## Ti$_5$Pd$_4$P$_4$ (I4/m)
r2SCAN results
C$_{16}$: -11.2 GPa

## La2MgPd4Sn3 (P-4m2)
r2SCAN results
V/N: 22.5 A^3/atom

## InGeTaO$_6$ (P$\bar{3}$1c)
r2SCAN results
V/N: 11.4 A^3/atom

## Cs5FeO4 (P21/c)
r2SCAN+U+rVV10 results
electron occupation of the 5p subshell per cesium atom: 5.9
band center ε_5p − E$_{VBM}$ of occupied Cs states: -8.70 eV
electron occupation of the 3d subshell per iron atom: 5.8
band center ε_3d − E$_{VBM}$ of occupied Fe states: -4.56 eV
electron occupation of the 2p subshell per oxygen atom: 5.3
band center ε_2p − E$_{VBM}$ of occupied O states: -1.41 eV

## Ba$_2$SrZn (P4/mmm)
r2SCAN results
ΔE$_f$: -0.10 eV atom⁻¹

## Sc4C7 (P21/c)
r2SCAN results
density of states at the Fermi energy: 0.030 per eV per atom

## AgCu$_2$SiSe$_4$ (I$\bar{4}$2m)
r2SCAN results
CIE 1976 lightness: 49
CIELAB a* (+ red, − green): -4
CIELAB yellow-blue coordinate b*: -13
CIELAB chroma C*: 13

## Tl$_2$TcF$_6$ (P$\bar{3}$m1)
r2SCAN results
electron effective mass m*: 36.00 m0

## PdSO4 (C2/c)
r2SCAN shifted to the HSE06 gap results
static index of refraction (electronic only): 1.86
optical dielectric constant: 3.46
n at 589 nm: 1.93
optical anisotropy Δn in the long-wavelength limit: 0.139
birefringence value (Δn) at λ = 589 nm: 0.153
Abbe number (ν$_d$): 14

## PdSe2Br (P2/m)
r2SCAN results
calculated electronic band gap: 0.00 eV

## LiBa2UTe5 (Cmc2_1)
r2SCAN+rVV10 results
electron density-of-states effective mass: 3.5 m0
300 K effective density of conduction-band states N$_C$: 1.7e+20 cm^-3
energy separation to the next conduction band of the same spin: 0.00 eV
hole effective mass: 1.2 m0
hole DOS effective mass: 1.1 m0
N$_v$ at room temperature: 2.8e+19 cm^-3

## Co$_2$TaAl (Fm$\bar{3}$m)
r2SCAN results
mean Co Bader volume: 15.8 Å³
mean Ta Bader volume: 13.8 Å³
mean Al Bader volume: 6.5 Å³